{"compound": "Rb₂KVOF₅", "space_group": "I4mm, #107", "method": "vdW-DF2", "maximum spin magnetic moment on a single atom [Bohr magnetons]": 0.977}
{"compound": "Nb₃W₃Mo₂", "space_group": "Immm, #71", "method": "PET-OMat-S (machine-learned potential)", "softest optical mode frequency at q = 0 (negative if unstable) [1/cm]": 121.6}
{"compound": "CoNi₂Cu₂Al₅ (1 1 0)", "space_group": "P4mm, #99", "system": "6.1 Å thin film", "method": "r2SCAN meta-GGA", "spin polarization near the Fermi level [%]": 4.18, "maximum spin magnetic moment on a single atom [Bohr magnetons]": 1.218}
{"compound": "RbHS (0 1 0)", "space_group": "P2₁/m, #11", "system": "10.1 Å thin film", "method": "HSE06 hybrid DFT", "γ_surf [J/m²]": 0.18}
{"compound": "1T-HfTe₂", "space_group": "P3̄m1, #164", "system": "tin substitutional on hafnium, on 1 of 9 sublattice sites", "method": "rVV10", "energy of substitution [eV]": 2.30}
{"compound": "TiSn₃S₄Te₄", "space_group": "C2/m, #12", "system": "chlorine substitutional on sulfur, on 1 of 12 sublattice sites", "method": "HISS", "density of states within about 0.4 eV of the Fermi energy [states/eV per atom]": 0.166}
{"compound": "beta-GaSe", "space_group": "P63/mmc", "system": "Fe substituting for Se, 1 in 16", "method": "rVV10", "maximum spin magnetic moment on a single atom [Bohr magnetons]": 2.418}
{"compound": "Hf2GeN", "space_group": "P63/mmc", "system": "(11-20) surface, 8.0 Å film", "method": "HSE06 hybrid DFT", "work function φ [eV]": 3.45}
{"compound": "Hf3Ge2", "space_group": "P4/mbm", "system": "Au substituting for Hf (6-fold site), 1 in 18", "method": "r2SCAN+D3(BJ)-ATM", "density of states within about 0.4 eV of the Fermi energy [states/eV per atom]": 0.532}
{"compound": "HfWO₄ (1 1 0)", "space_group": "I4₁md, #109", "system": "7.2 Å thin film", "method": "PET-OMAD-S (machine-learned potential)", "γ_surf [J/m²]": 1.30}
{"compound": "Zr₃Ir₂RhAl₃ (101̄0)", "space_group": "P6̄2m, #189", "system": "6.1 Å thin film", "method": "r2SCAN+SOC", "density of states within about 0.2 eV of the Fermi energy [states/eV per atom]": 0.679}
{"compound": "TaNbVW (1 1 0)", "space_group": "F4̄3m, #216", "system": "6.7 Å thin film", "method": "HSE06 hybrid DFT", "density of states within about 0.2 eV of the Fermi energy [states/eV per atom]": 0.924}
{"compound": "V₂Pd", "space_group": "Fd3̄m, #227", "method": "WC", "density of states within about 0.4 eV of the Fermi energy [states/eV per atom]": 0.983}
{"compound": "3R-CuAlO₂ (112̄0)", "system": "10.0 Å thin film", "method": "DFT (PBEsol)", "EA [eV]": 3.04}
{"compound": "BaNiCu₂", "space_group": "R3̄m, #166", "system": "palladium substitutional on copper, on 1 of 16 sublattice sites", "method": "r2SCAN meta-GGA", "energy of substitution [eV]": -0.75}
{"compound": "Pb₃SnSe₄", "space_group": "Cmmm, #65", "method": "HSE06 hybrid DFT", "heat of formation [eV per atom]": -0.55}
{"compound": "BeZnSn₂As₄", "space_group": "I4̄2m, #121", "method": "vdW-DF2", "remark": "doubtful: the gap is so narrow that the bands may be crossed or inverted", "calculated E_gap [eV]": 0.13}
{"compound": "GaAl₂N₃ (1 0 0)", "space_group": "I4̄m2, #119", "system": "7.8 Å thin film", "method": "SevenNet-l3i5 (machine-learned potential)", "γ_surf [J/m²]": 2.06}
{"compound": "Cd₄ZnS₅ (112̄0)", "space_group": "R3m, #160", "system": "4.0 Å thin film", "method": "HSE06 hybrid DFT", "IP [eV]": 6.64}
{"compound": "Ca₃Mg₇In₄", "space_group": "P1̄, #2", "system": "barium substitutional on calcium (18-fold site), on 1 of 6 sublattice sites", "method": "optPBE-vdW", "remark": "doubtful: it includes the strain energy of another functional's geometry", "energy of substitution [eV]": -0.13}
{"compound": "Cd₃Zn₄Te₇", "space_group": "R3m, #160", "system": "copper substitutional on cadmium (site 2 of 3), on 1 of 9 sublattice sites", "method": "DFT (PBEsol)", "remark": "doubtful", "net spin magnetization integrated over the cell [Bohr magnetons]": 0.473, "maximum spin magnetic moment on a single atom [Bohr magnetons]": 0.069}
{"compound": "Rb₃CrO₈", "space_group": "I4̄2m, #121", "system": "manganese substitutional on chromium, on 1 of 4 sublattice sites", "method": "r2SCAN meta-GGA", "energy of substitution [eV]": 2.07}
{"compound": "CaMo₂O₄", "space_group": "Imma, #74", "system": "chromium substitutional on molybdenum, on 1 of 8 sublattice sites", "method": "HSE06 hybrid DFT", "unit-cell edge length a [Å]": 6.768, "lattice parameter c [Å]": 7.366, "average bond length at the dopant site (6 nearest neighbors) [Å]": 2.024, "change in average atomic volume [%]": -0.913}
{"compound": "ZrRh₅Si", "space_group": "P4/mmm, #123", "system": "iron substitutional on rhodium (11-fold site), on 1 of 20 sublattice sites", "method": "HSE06 hybrid DFT", "density of states within about 0.4 eV of the Fermi energy [states/eV per atom]": 0.506, "spin polarization near the Fermi level [%]": -0.49, "net spin magnetization integrated over the cell [Bohr magnetons]": 3.287, "maximum spin magnetic moment on a single atom [Bohr magnetons]": 3.542}